Calculated properties

According to r²SCAN+rVV10 on rev-vdW-DF2 geometries, an ordered monolayer of the phosphonic acid C12H11O3P (R-PO(OH)2 → RPO3H* + ½ H2, R = biphenyl-4-yl) on clean Ni(111) (coverage 3.21 molecules nm⁻², 1 per surface cell) (remark: not checked against measurements) has an average reaction energy per adsorbate (uncoated surface and gas as reference, negative = favourable) of -2.53 eV and a work function Φ of the uncoated substrate of 5.04 eV.